Computed values

[v2-sregTM] Y4Ga3Zn (space group Imm2): DOS within ~0.2 eV of EF = 0.740 states/eV per atom